DFT results

Within PBEsol+U, orthorhombic Li3UO4 (lithium uranium oxide) (space group Pmmm) (remark: doubtful: it includes the strain energy of another functional's geometry) is found to have a relative energy E_rel (reference: I4/mmm ordering) of 176.3 meV per atom.

orthorhombic In4SiS3 (space group Cmmm) was studied in hybrid DFT (HSE06) (remark: doubtful: it includes the strain energy of another functional's geometry), where its relative energy E_rel (reference: I4/mmm ordering) equals 34.60 meV per atom.

PdAu2 (space group Cmcm) was studied in EAM (force field), where its relative energy E_rel (reference: I4/mmm ordering) equals -3.833 meV per atom.

orthorhombic Pt2Ag intermetallic (space group Cmmm) was studied in DFT (r2SCAN) (remark: doubtful), where its relative energy E_rel (reference: I4/mmm ordering) equals 17.95 meV per atom.